Relaxed structures from a DFT study of Ta substituting for Si at the (211) twin boundary in C11b MoSi2

They can include metastable forms and reference structures, such as a clean host or a free molecule. Learned potentials proposed many of the starting structures, and made any amorphous part.

A slab (Mo54Si107Ta), relaxed in r2SCAN with the first 27 atoms held:
162
Lattice="9.3072 3.9741 0 -2.8638 7.9482 0 0 0 37.88" pbc="T T F"
Si 3.594 4.459 16.245
Si -1.418 8.433 16.245
Si 5.742 8.433 16.245
Mo 1.453 3.088 16.674
Mo 3.601 7.062 16.674
Mo 5.749 11.036 16.674
Si 1.408 5.668 17.004
Si 8.568 5.668 17.004
Si 3.556 9.642 17.004
Si 2.414 1.414 18.241
Mo 4.373 2.893 18.238
Si -0.395 4.103 18.222
Si 6.764 4.103 18.222
Si 4.562 5.388 18.241
Mo -0.639 6.867 18.238
Mo 6.521 6.867 18.238
Si 1.752 8.077 18.222
Si 6.71 9.362 18.241
Si 1.387 5.667 19.472
Si 8.547 5.667 19.472
Si 3.535 9.641 19.472
Mo 1.431 3.083 19.799
Mo 3.579 7.056 19.799
Mo 5.727 11.031 19.799
Si 3.576 4.454 20.228
Si -1.435 8.428 20.228
Si 5.724 8.428 20.228
Si 2.681 2.358 6.499
Si 4.829 6.332 6.499
Si 6.977 10.306 6.499
Mo 0.689 0.852 6.986
Mo 2.837 4.826 6.986
Mo 4.985 8.8 6.986
Si 0.677 3.493 7.382
Si 7.836 3.492 7.382
Si 2.825 7.467 7.382
Si 0.742 5.976 7.827
Si 7.901 5.976 7.827
Si 2.89 9.951 7.827
Mo -1.43 4.635 8.3
Mo 5.729 4.635 8.3
Mo 0.718 8.609 8.3
Si 3.605 3.22 8.677
Si -1.406 7.194 8.677
Si 5.753 7.194 8.677
Si 1.425 1.798 9.207
Si 3.573 5.772 9.207
Si 5.72 9.746 9.207
Mo 1.432 4.366 9.72
Mo 8.592 4.366 9.72
Mo 3.58 8.34 9.72
Si -0.712 2.965 10.15
Si 6.447 2.965 10.15
Si 1.436 6.939 10.15
Si -0.715 5.507 10.583
Si 6.445 5.507 10.583
Si 1.433 9.481 10.583
Mo 4.307 4.109 11.089
Mo -0.705 8.084 11.089
Mo 6.455 8.084 11.089
Si 2.161 2.71 11.556
Si 4.309 6.684 11.556
Si 6.457 10.658 11.556
Si 0.007 1.279 12.024
Si 2.155 5.253 12.024
Si 4.303 9.227 12.024
Mo 0.007 3.852 12.501
Mo 7.167 3.852 12.501
Mo 2.155 7.826 12.501
Si 5.029 2.456 12.981
Si 0.017 6.43 12.981
Si 7.177 6.43 12.981
Si 5.014 4.998 13.399
Si 0.003 8.972 13.399
Si 7.162 8.972 13.399
Mo 2.875 3.588 13.909
Mo -2.136 7.562 13.909
Mo 5.023 7.562 13.909
Si 0.733 2.192 14.389
Si 2.88 6.166 14.389
Si 5.028 10.141 14.389
Si 0.699 4.723 14.807
Si 7.859 4.723 14.807
Si 2.847 8.697 14.807
Mo 5.726 3.33 15.302
Mo 0.714 7.305 15.302
Mo 7.874 7.305 15.302
Si 3.619 1.927 15.787
Si -1.392 5.901 15.787
Si 5.767 5.901 15.787
Si 3.602 1.923 20.684
Si -1.41 5.898 20.685
Si 5.75 5.898 20.684
Mo 5.707 3.325 21.183
Mo 0.696 7.299 21.184
Mo 7.855 7.299 21.184
Si 0.678 4.716 21.665
Si 7.839 4.716 21.666
Si 2.827 8.689 21.667
Si 0.712 2.186 22.084
Si 2.861 6.16 22.084
Si 5.01 10.135 22.082
Mo 2.853 3.581 22.565
Mo -2.159 7.556 22.564
Mo 5.001 7.555 22.562
Si 4.993 4.993 23.069
Si -0.019 8.966 23.071
Si 7.138 8.968 23.075
Si 5.011 2.452 23.486
Si -0.002 6.427 23.49
Si 7.156 6.427 23.491
Mo -0.011 3.847 23.986
Mo 7.149 3.85 23.988
Mo 2.139 7.821 23.988
Si -0.011 1.268 24.46
Si 2.131 5.244 24.457
Si 4.286 9.219 24.452
Si 2.132 2.702 24.919
Si 4.286 6.681 24.919
Si 6.431 10.656 24.929
Mo 4.28 4.105 25.382
Mo -0.73 8.076 25.377
Mo 6.428 8.077 25.382
Si 1.419 9.483 25.849
Si -0.726 5.501 25.853
Si 6.435 5.506 25.864
Si -0.731 2.958 26.325
Si 6.44 2.968 26.331
Si 1.433 6.93 26.353
Mo 1.413 4.343 26.785
Mo 8.581 4.362 26.798
Mo 3.585 8.359 26.768
Si 1.408 1.778 27.296
Si 3.566 5.702 27.27
Si 5.719 9.741 27.302
Si 3.556 3.21 27.743
Si -1.448 7.189 27.733
Si 5.688 7.186 27.764
Mo -1.454 4.614 28.171
Mo 5.723 4.604 28.184
Mo 0.686 8.604 28.161
Si 0.666 5.98 28.673
Si 7.86 6.023 28.686
Si 2.85 10.026 28.697
Si 0.707 3.45 29.206
Si 7.899 3.488 29.222
Ta 2.908 7.415 29.255
Mo 0.724 0.906 29.578
Mo 2.841 4.829 29.631
Mo 5.046 8.9 29.638
Si 2.862 2.253 30.071
Si -2.106 6.245 30.076
Si 5.072 6.194 30.17
Si -0.023 7.714 30.526
Si 7.135 7.713 30.525
Si 4.984 3.739 30.552
Mo -0.029 5.058 30.92
Mo 7.144 5.083 30.921
Mo 2.103 9.097 30.968
Si -0.176 2.594 31.39
Si 4.13 10.599 31.458
Si 1.858 6.591 31.589

A slab (Mo54Si107Ta), relaxed in r2SCAN with the first 27 atoms held:
162
Lattice="9.3072 3.9741 0 -2.8638 7.9482 0 0 0 37.88" pbc="T T F"
Si 3.594 4.459 16.245
Si -1.418 8.433 16.245
Si 5.742 8.433 16.245
Mo 1.453 3.088 16.674
Mo 3.601 7.062 16.674
Mo 5.749 11.036 16.674
Si 1.408 5.668 17.004
Si 8.568 5.668 17.004
Si 3.556 9.642 17.004
Si 2.414 1.414 18.241
Mo 4.373 2.893 18.238
Si -0.395 4.103 18.222
Si 6.764 4.103 18.222
Si 4.562 5.388 18.241
Mo -0.639 6.867 18.238
Mo 6.521 6.867 18.238
Si 1.752 8.077 18.222
Si 6.71 9.362 18.241
Si 1.387 5.667 19.472
Si 8.547 5.667 19.472
Si 3.535 9.641 19.472
Mo 1.431 3.083 19.799
Mo 3.579 7.056 19.799
Mo 5.727 11.031 19.799
Si 3.576 4.454 20.228
Si -1.435 8.428 20.228
Si 5.724 8.428 20.228
Si 2.682 2.359 6.499
Si 4.83 6.333 6.499
Si 6.977 10.307 6.499
Mo 0.689 0.852 6.986
Mo 2.837 4.827 6.986
Mo 4.985 8.801 6.986
Si 0.677 3.493 7.381
Si 7.836 3.493 7.381
Si 2.825 7.467 7.381
Si 0.742 5.977 7.827
Si 7.901 5.977 7.827
Si 2.89 9.951 7.827
Mo -1.43 4.636 8.3
Mo 5.73 4.636 8.3
Mo 0.718 8.61 8.3
Si 3.605 3.22 8.677
Si -1.406 7.194 8.677
Si 5.753 7.194 8.677
Si 1.425 1.798 9.207
Si 3.573 5.773 9.207
Si 5.721 9.747 9.207
Mo 1.432 4.366 9.72
Mo 8.592 4.366 9.72
Mo 3.58 8.34 9.72
Si -0.712 2.966 10.15
Si 6.447 2.966 10.15
Si 1.436 6.94 10.15
Si -0.715 5.508 10.583
Si 6.445 5.508 10.583
Si 1.433 9.482 10.583
Mo 4.307 4.11 11.089
Mo -0.705 8.084 11.089
Mo 6.455 8.084 11.089
Si 2.161 2.71 11.556
Si 4.309 6.684 11.556
Si 6.457 10.659 11.556
Si 0.007 1.279 12.024
Si 2.155 5.253 12.024
Si 4.303 9.227 12.024
Mo 0.007 3.852 12.501
Mo 7.167 3.852 12.501
Mo 2.155 7.826 12.501
Si 5.029 2.456 12.981
Si 0.017 6.43 12.981
Si 7.177 6.43 12.981
Si 5.014 4.998 13.399
Si 0.003 8.972 13.399
Si 7.162 8.972 13.399
Mo 2.876 3.588 13.909
Mo -2.136 7.562 13.909
Mo 5.023 7.562 13.909
Si 0.733 2.193 14.389
Si 2.881 6.167 14.389
Si 5.028 10.141 14.389
Si 0.699 4.723 14.807
Si 7.859 4.723 14.807
Si 2.847 8.697 14.807
Mo 5.726 3.331 15.302
Mo 0.714 7.305 15.302
Mo 7.874 7.305 15.302
Si 3.62 1.927 15.788
Si -1.392 5.901 15.788
Si 5.767 5.901 15.788
Si 3.602 1.924 20.686
Si -1.409 5.898 20.685
Si 5.75 5.898 20.685
Mo 5.707 3.324 21.182
Mo 0.695 7.299 21.183
Mo 7.856 7.299 21.182
Si 0.68 4.717 21.666
Si 7.839 4.716 21.665
Si 2.827 8.69 21.666
Si 0.713 2.187 22.084
Si 2.861 6.161 22.085
Si 5.009 10.134 22.084
Mo 2.852 3.582 22.563
Mo -2.158 7.557 22.565
Mo 5.001 7.556 22.562
Si 4.991 4.994 23.071
Si -0.021 8.969 23.076
Si 7.14 8.969 23.071
Si 5.01 2.453 23.489
Si -0.002 6.429 23.49
Si 7.158 6.428 23.487
Mo 7.149 3.847 23.982
Mo -0.008 3.85 23.988
Mo 2.139 7.822 23.987
Si -0.012 1.272 24.456
Si 2.135 5.248 24.459
Si 4.284 9.217 24.459
Si 2.135 2.709 24.927
Si 4.281 6.681 24.925
Si 6.43 10.654 24.924
Mo 4.279 4.103 25.375
Mo -0.728 8.081 25.387
Mo 6.427 8.077 25.373
Si 6.435 5.502 25.847
Si -0.728 5.508 25.858
Si 1.424 9.473 25.854
Si -0.727 2.964 26.332
Si 6.433 2.958 26.323
Si 1.419 6.941 26.34
Mo 1.422 4.37 26.796
Mo 8.579 4.356 26.776
Mo 3.567 8.332 26.799
Si 1.406 1.788 27.281
Si 3.557 5.757 27.296
Si 5.718 9.732 27.291
Si 3.559 3.209 27.737
Si 5.708 7.187 27.727
Si -1.448 7.184 27.782
Mo -1.456 4.614 28.163
Mo 5.705 4.612 28.154
Mo 0.69 8.594 28.2
Si 0.692 6.013 28.692
Si 7.839 6.016 28.669
Si 2.834 9.998 28.675
Si 0.716 3.463 29.168
Si 7.865 3.474 29.163
Si 2.876 7.443 29.227
Mo 0.647 0.944 29.564
Mo 2.862 4.869 29.587
Mo 5.013 8.853 29.57
Si 5.021 6.225 30.058
Si 2.841 2.321 30.183
Si -2.205 6.198 30.17
Si 4.963 3.725 30.482
Si 7.121 7.684 30.481
Ta -0.129 7.717 30.664
Mo -0.012 5.036 30.916
Mo 7.091 5.064 30.905
Mo 2.138 9.08 30.929
Si 4.181 10.529 31.33
Si -0.196 2.541 31.42
Si 2.016 6.5 31.416
